We ran PBEsol on neutral interstitial sulfur ($\mathrm{S_{i}}$) in CdHg$_{2}$S$_{3}$ (space group P3m1, no. 156) (24-atom cell) and found that its maximum host-atom displacement Δr$_{max}$ is 0.842 angstrom.
When a sheet of BrC$_{2}$ILa$_{2}$ (space group Cm, no. 8) (2 layers) is calculated with PBE+D4, the calculated bandgap is 0.00 eV.
We ran PBEsol on Ag$_{6}$AuIn$_{4}$Ni (space group Cm, no. 8) and found that its D(E) averaged from about 0.4 eV below to about 0.4 eV above E$_{F}$ is 0.350 states/eV per atom and its mixing energy relative to NiAg$_{3}$In$_{2}$ and AuAg$_{3}$In$_{2}$ in the Pm structure is 0.208 meV per atom.
When the neutral vacancy ($\mathrm{V_{Li}}$) in bcc Li (54-atom cell, from the pure elements) is calculated with PBEsol, the formation energy is 0.57 eV. Experimentally, Li (bcc, Im-3m) has a vacancy formation energy of 0.48 eV.